Computed values

crystal & symmetry & system & functional & remark & result \\
\hline
a free-standing (101) film of 8 cation layers cut from polar orthorhombic (Pca21) ZrO2 & - & polar axis c, with 1 × (O replaced by N on the positive face and H⁺ added on the negative face) per 37 Å² cell & LDA on r2SCAN+rVV10 geometries & not checked against measurements; the bare film is only metastable & reaction energy per pair of surface charges added to the bare film, consuming NH₃ and releasing H₂O (negative = favorable) -0.186 eV \\
HfSiO4 & I41/amd & Si on Hf's site next to interstitial H, in its lowest form at each charge & r2SCAN meta-GGA & one charge would lose its carrier to a band; not checked against measurements & trap level Et − Ev (2+/+) -0.24 eV; ∂(ε(+2/+1) − E_VBM)/∂P -6 meV/GPa; shift per unit pressure of the (+2/+1) trap depth measured from the conduction band edge, EC − ET 31 meV/GPa \\
monoclinic hafnium oxide & P2₁/c & Y–W complex (Y_Hf–W_Hf), charge -1, spin 1, about C1 symmetry, nucleus: Y with 7 O at 2.17 to 2.36 Å, part of the defect, 3.31 Å from the atom with the most spin & PBEsol on HSE06 geometries & hardly checked against measurements for such a metal; the isotropic part lacks core polarization & ⁸⁹Y isotropic hyperfine coupling constant -1.61 MHz; axial component b of the ⁸⁹Y hyperfine tensor (where A∥ = a + 2b) -0.16 MHz \\
amorphous InGaO_x (In/Ga = 3/1) & - & In atom (bonded to 6 O at 2.08 to 2.48 Å), defect-free, quenched sample 7 & r2SCAN meta-GGA & such values missed their lab check, which had only other elements; a learned potential made the glass & ¹¹⁵In nuclear quadrupole coupling constant (C_Q) 268 MHz; electric-field-gradient (EFG) asymmetry η 0.88 \\
the reaction SiBr2I2* → SiBr2I* + I* on Si-terminated TiSi(210) (axes b < c < a) & - & - & harmonic transition-state theory on optB88-vdW//rev-vdW-DF2 & the same calculation in rev-vdW-DF2 missed its lab check on barriers; an adsorbate has partly split; it probably has a faster way to split; no saddle, as the path falls straight to the products; further bonds break past the saddle & log10(k1/s⁻¹), forward step, T = 200 °C 12.3; log10(k1/s⁻¹), forward step, T = 300 °C 12.3; log10(k1/s⁻¹), forward step, T = 400 °C 12.3 \\
amorphous Ga-Zn oxide (Ga:Zn = 1:1) & - & O atom (bonded to 2 Ga and 1 Zn; 3.12 Å from the defect) at an O vacancy with one H 2.2 Å away (charge -1; as H on metal; the missing O was bonded to 1 Ga and 3 Zn; the metals nearest to the vacant site are Ga at 1.5 Å, Zn at 1.7 Å, Zn at 1.8 Å, Zn at 2.0 Å and Ga at 3.3 Å) & r2SCAN meta-GGA & such values missed their lab check; a learned potential made the glass; metals trap two of the electrons & ¹⁷O NMR quadrupolar coupling parameter C_Q 6.11 MHz; electric-field-gradient (EFG) asymmetry η 0.68 \\
amorphous SiO₂ with an OH coverage of 4.1 nm⁻² & - & etch step (*O)Si(OH)3 + H2O(g) + H2O(g) → *OH + H2O(g) + Si(OH)4(g) (H2O breaking the last Si-O back bond, with a second H2O as the proton's relay; once the site has reacted with 1 H2O), at a site where one Si atom starts bonded to O at 1.61, O at 1.62, O at 1.63, O at 1.64 Å, 1.45 nm² cell & RPBE//r2SCAN+rVV10 & r2SCAN+rVV10 missed its lab check on barriers; a higher saddle may lie on the way; one patch of a glass that a learned potential made; one site of one small amorphous model; the surface is metastable, as it has a lower form & forward activation barrier starting from the adsorbed reactant 2.13 eV; apparent activation barrier relative to the separated reactants 1.76 eV; transition-state energy relative to the adsorbed products 1.98 eV; overall barrier including desorption (largest rise from any state to a later one) 2.13 eV \\
amorphous multicomponent oxide with In, Ga and Zn cations in a mole ratio of 2:1:3 & - & In atom (bonded to 5 O; to 6 O without the defect; 2.48 Å from the defect) at an O vacancy holding one H (charge +1; as H on metal; the missing O was bonded to 2 In, 1 Ga and 1 Zn; nearest metals Ga at 1.7 Å, In at 2.2 Å, In at 2.5 Å, Zn at 2.5 Å and Ga at 3.2 Å) & r2SCAN meta-GGA & such values missed their lab check, which had only other elements; a learned potential made the glass & ¹¹⁵In nuclear quadrupole coupling constant (C_Q) 243 MHz; electric-field-gradient (EFG) asymmetry η 0.55 \\
amorphous Ga₂O₃ & - & O atom (bonded to 3 Ga; 3.76 Å from the defect) (the lower in coupling of 2 such) at interstitial H (charge -1; as a hydroxyl; nearest metals Ga at 2.3 Å, Ga at 2.3 Å, Ga at 2.4 Å, Ga at 2.5 Å and Ga at 2.9 Å) & LAK on r2SCAN geometries & such values missed their lab check; a learned potential made the glass; metals trap two of the electrons; includes a lasting rearrangement of the glass & ¹⁷O NMR quadrupolar coupling parameter C_Q 3.90 MHz \\
CH₃CH₂O(ads) on Ru(0001) at a preadsorbed 1,5-COD coverage of 1.3 nm⁻² & - & 1.59 nm² cell, cod: 1,5-cyclooctadiene & optB88-vdW//rev-vdW-DF2 & the same calculation in rev-vdW-DF2 missed its lab check on clean surfaces; the clean surface's cell may differ in width & change in adsorbate binding energy from the clean surface (positive = weakened, negative = strengthened) 0.14 eV \\
reaction Al(Cp)* → Al* + (Cp)* on Al/Cu-terminated θ-CuAl2(101) & - & - & harmonic transition-state theory on r2SCAN+rVV10//rev-vdW-DF2 & the same calculation in rev-vdW-DF2 missed its lab check on barriers & log10(k1/s⁻¹), forward step, T = 200 °C 6.6; log10(k1/s⁻¹), forward step, T = 300 °C 7.6; log10(k1/s⁻¹), forward step, T = 400 °C 8.3; log₁₀(k_−1/s⁻¹), reverse step, per site with θ = 1 for each reacting adsorbate, T = 300 °C 7.7; log10 of the reaction probability per incident gas molecule at 300 °C 0.0 \\
P on Si's site near the interface of HfO2/SiO2 on Si(001) & - & 2.1 Å into the Si from interface 1, the upper (001) face of Si against SiO2 & HSE06 hybrid DFT & one site in one model; shallow levels aren't counted; includes a wider rearrangement of the stack & stable charge state at the Si VBM 1 e; charge state of lowest formation energy at the Si conduction band minimum 0.00 e \\